Task: estimate the r2SCAN+rVV10 result for BiLiCl<sub>4</sub> (I4<sub>1</sub>/a, No. 88).
Answer: magnetic moment per atom 0.0 μB/atom

Task: estimate the r2SCAN+rVV10 result for Cu2ZrBr6 (R-3).
Answer: magnetic moment per atom 0.0 μB/atom

Task: estimate the r2SCAN+rVV10 result for BaYZn3GaO7 (P6_3mc, no. 186).
Answer: magnetic moment per atom 0.0 μB/atom

Task: estimate the DFT (r2SCAN) result for AlAcSi<sub>2</sub> (P-3m1, No. 164).
Answer: magnetic moment per atom 0.0 μB/atom

Q: What does DFT (r2SCAN) give for BeRa<sub>2</sub>F<sub>6</sub> (Fm-3m, No. 225)?
A: The magnetic moment per atom is 0.0 μB/atom.

Q: What does vdW-DF3-opt2 give for TaAs<sub>2</sub> (C2/m, No. 12)?
A: The magnetic moment per atom is 0.0 μB/atom.

Q: What does DFT (r2SCAN) give for Li<sub>2</sub>Ge<sub>2</sub>Br<sub>3</sub>Cl<sub>3</sub> (R3, No. 146)?
A: The magnetic moment per atom is 0.0 μB/atom.

Q: What does r2SCAN+rVV10 give for ThCuCsSe<sub>3</sub> (Cmcm, No. 63)?
A: The magnetic moment per atom is 0.0 μB/atom.

Task: estimate the r2SCAN+rVV10 result for AcCaLiN<sub>2</sub> (P3m1, No. 156).
Answer: magnetic moment per atom 0.0 μB/atom

Q: What does DFT (r2SCAN) give for TiRuH (P4/mmm)?
A: The magnetic moment per atom is 0.0 μB/atom.

Q: What does r2SCAN+rVV10 give for NaCsSb<sub>2</sub>S<sub>4</sub> (P2/c, No. 13)?
A: The magnetic moment per atom is 0.0 μB/atom.

Q: What does r2SCAN+rVV10 give for Zr4HCl4 (R3m) (remark: the magnetic order is undecided)?
A: The magnetic moment per atom is 0.0 μB/atom.

Task: estimate the DFT (r2SCAN) result for MgSnP2 (I-42d).
Answer: magnetic moment per atom 0.0 μB/atom

Q: What does r2SCAN+D4 give for alpha-HIO<sub>3</sub>?
A: The magnetic moment per atom is 0.0 μB/atom.

Task: estimate the r2SCAN+rVV10 result for Al<sub>2</sub>PbI<sub>8</sub> (P2/c, No. 13).
Answer: magnetic moment per atom 0.0 μB/atom

Q: What does DFT (r2SCAN) give for YSr<sub>2</sub>AgS<sub>4</sub> (Cmmm, No. 65)?
A: The magnetic moment per atom is 0.0 μB/atom.

Q: What does DFT (r2SCAN) give for MgAc<sub>2</sub>Si<sub>3</sub>O<sub>10</sub> (P-1, No. 2)?
A: The magnetic moment per atom is 0.0 μB/atom.

Task: estimate the DFT (r2SCAN) result for PbAg<sub>2</sub>Ba<sub>2</sub> (Immm, No. 71).
Answer: magnetic moment per atom 0.0 μB/atom

Q: What does DFT (r2SCAN) give for ZrHfMg (Cmcm, No. 63)?
A: The magnetic moment per atom is 0.0 μB/atom.

Q: What does DFT (r2SCAN) give for InPd<sub>3</sub>Na<sub>2</sub> (R-3m, No. 166)?
A: The magnetic moment per atom is 0.0 μB/atom.

Q: What does DFT (r2SCAN) give for AlBr2F (Cmc21)?
A: The magnetic moment per atom is 0.0 μB/atom.

Task: estimate the DFT (r2SCAN) result for InMg<sub>2</sub>Y (P4/mmm, No. 123).
Answer: magnetic moment per atom 0.0 μB/atom

Q: What does DFT (r2SCAN) give for Li6O(PO4)Br (F-43m)?
A: The magnetic moment per atom is 0.0 μB/atom.

Task: estimate the r2SCAN+rVV10 result for Ba<sub>4</sub>Sb<sub>2</sub>O (I4mm, No. 107).
Answer: magnetic moment per atom 0.0 μB/atom